| Compound | Case | Method | Remark | Quadrupole coupling C_Q of ¹⁷O [MHz] | Field-gradient asymmetry η |
|---|---|---|---|---|---|
| amorphous InGaZnO4 with a low mass density of 5.53 g cm⁻³ | O atom (of a hydroxyl; neighbours Ga at 1.94 Å (which has 5 O), In at 2.22 Å (6 O), In at 2.53 Å (6 O); H at 0.999 Å; 1.0 Å from the defect) at interstitial H (charge -1; as a hydroxyl; nearest metals In at 2.5 Å, Ga at 2.6 Å, In at 2.8 Å, In at 2.8 Å and Zn at 2.9 Å) | r²SCAN | such values missed their lab check; a learned potential made the glass; it may ionize in a larger cell; metals trap two of the electrons, and in HSE06 such forms are almost never as stable as charge +1 | -4.79 | 0.48 |